- SnH(CH3)3 + BH3 → SnH2(CH3)2 + BH2CH3 TS (ligand exchange, gas phase), singlet-state reaction: ωB97X-D3(BJ) B-C distance (forming bond) 2.01 Å, B-C Mayer bond order (forming bond) 0.46